{"formula": "CsZnAs", "sg": "#194", "xc": "r2SCAN+rVV10", "lowest zone-centre optical mode frequency [cm-1]": 44, "highest zone-centre phonon wavenumber with the longitudinal-optical (LO) correction [cm-1]": 261}
{"formula": "Zn2Br7Cl", "sg": "#15", "xc": "r2SCAN+rVV10", "lowest zone-centre optical mode frequency [cm-1]": 4, "highest zone-centre phonon wavenumber with the longitudinal-optical (LO) correction [cm-1]": 311}
{"formula": "SrCd2As2", "sg": "#164", "xc": "r2SCAN+rVV10", "lowest zone-centre optical mode frequency [cm-1]": 63, "highest zone-centre phonon wavenumber with the longitudinal-optical (LO) correction [cm-1]": 204}
{"formula": "Li19Nb3Rh2Te5", "sg": "#99", "xc": "r2SCAN meta-GGA", "lowest zone-centre optical mode frequency [cm-1]": 11, "maximum zone-center phonon frequency without the nonanalytic correction [cm-1]": 402}